Simulation summary

W₂Se₂STe in Cm | vdW-DF-C09 (remark: doubtful: it includes the strain energy of another functional's geometry) | energy of mixing ΔE_mix (reference states: W₂S₃Te and W₂Se₃Te, both in space group Imm2) 7.698 meV atom⁻¹